Compound & Theory & Nearest surface W distance from adsorbate Zn [Å] & Adsorbate Zn–C bond length [Å] & Adsorbate C–H bond length [Å] & C–C bond length in the adsorbate [Å] \\
\hline
Zn(C₂H₅)/W(110) adsorption system & rev-vdW-DF2 & 2.75 & 1.98 & 1.10 & 1.53 \\